Calculated properties

Task: estimate the MACE-MPA-0 (machine-learned potential) result for tetragonal Sr₃NbTi₂O₉ (P4/mmm, #123) (-4.5% biaxial strain in (001), no Poisson relaxation).
Answer: energy relative to the unstrained cell 81.55 meV/atom and mean in-plane stress, positive in tension -25.86 GPa

Task: estimate the MACE-MPA-0 (machine-learned potential) result for tetragonal CuMnSb (I4̄m2, #119) (biaxially strained by +2.25% in the (110) plane).
Answer: volume 19.5 Å³ per atom